Computed values

According to DFT-r2SCAN, hexagonal BaHfAs₂ [P6₃/mmc] has a volume per atom of 26.4 Å³ per atom. According to PET-OMAD-S (machine-learned potential), triclinic ordered MgSn₀.₇₅Ge₀.₂₅N₂ [P1] has a volume per atom of 13.4 Å³ per atom. At the DFT-r2SCAN level, trigonal ordered Hg₀.₂₅Zn₀.₇₅S₀.₂₅Te₀.₇₅ [P3m1] shows a lowest zone-center optical phonon frequency (negative if imaginary) of 21.92 cm-1. At the DFT-r2SCAN level, orthorhombic Au₂GeSe₂Te [Imm2] (remark: without LO-TO splitting) shows a highest-frequency Γ mode without LO–TO splitting of 252 cm-1. At the PET-MAD-S 1.6 (machine-learned potential) level, hexagonal V₄ZnCuC₂ [P-6m2] shows an elastic constant C44 of 69.22 GPa, a polycrystalline Poisson's ratio ν (Hill average) of 0.263, a polycrystalline longitudinal sound velocity of 6.527 km/s, an isotropic aggregate V_S of 3.703 km/s and a Debye temperature Θ_D from the average sound velocity of 543.8 K. According to MACE-MPA-0 (machine-learned potential), tetragonal zinc gallium selenide [P-42m] has a volume per atom of 25.3 Å³ per atom. At the MS1 level, tetragonal Hf₂GaBi₃ [P-4m2] shows a DOS within ~0.2 eV of E_F of 0.451 states/eV per atom. At the optB86b-vdW level, fluorite-type PtSn2 [Fm-3m] (+2% biaxial strain in the (111) plane) shows a DOS within ~0.2 eV of E_F of 0.387 states/eV per atom, an average Fermi velocity of 8.463 10⁵ m/s, a strain energy E_s of 6.955 meV/atom and a direction-averaged in-plane stress σ_ip (positive for tension) of 2.292 GPa. At the DFT-r2SCAN level, orthorhombic Ti₂VSi₃ [Amm2] (+1.6% equibiaxial strain in (100), other strain components zero) shows a calculated E_gap of 0.00 eV. At the r2SCAN+D3(BJ)-ATM level, monoclinic ordered Rb₀.₂₅K₀.₅Na₀.₂₅Br [P2/m] ((001) in-plane biaxial strain of -1.5%) (remark: without LO-TO splitting) shows a highest-frequency Γ mode without LO–TO splitting of 158 cm-1. According to DFT-r2SCAN, tetragonal titanium monosilicide [P4/mmm] (fixed TiAl cell) has a ρλ along the c-axis of 11.85 10⁻¹⁶ Ω m². According to DFT-PBEsol, cubic YNi₄In [F-43m] has a unit cell dimension a of 6.949 Å, a D_calc of 8.681 g/cm3 and a mean nearest-neighbor separation of 2.585 Å. As measured, it has a = 7.034 Å (MgCu4Sn type).